DFT results

DFT (PBEsol) run on Hf2N3Y2 (C2/m) finished: min. optical phonon freq. at Γ (imag. as negative) = 112.9 1/cm
HSE06 hybrid DFT run on AlSiY (I4_1md), neutral yttrium monovacancy, simulation box of 30 atoms finished: DOS within ~0.4 eV of EF = 0.239 states/eV per atom
r2SCAN+D3(BJ) run on NbS7TeW3 (P3m1), sulfur-site phosphorus (site 4 of 7), 1 of 21 replaced finished: DOS within ~0.4 eV of EF = 0.332 states/eV per atom
DFT (PBEsol) run on beta-CCuNS (P6_3mc), copper-site tellurium, 1 of 8 replaced finished: ΔE_sub = 2.7 eV